CoIr8 (I4/mmm, no. 139) by GFN1-xTB (tight binding) => GH 91.33 GPa, Young's modulus E in the Hill approximation 233.2 GPa, stiffness matrix element C11 334.3 GPa, stiffness matrix element C12 98.78 GPa, stiffness matrix element C13 105.2 GPa, stiffness matrix element C33 283.5 GPa
Sn4PtS10 (P-3m1, no. 164) by rev-vdW-DF2 => V/N 22.0 Å^3/atom
Zn3STe2 (P3m1, no. 156), +0.5% uniaxial strain along [1-100] by HSEsol => theoretical Eg^dir 1.081 eV
CoFe5 (Amm2), +1.6% uniaxial strain along [100] by GGA-PBEsol (remark: doubtful) => net magnetic moment μ 0.08 Bohr magnetons per atom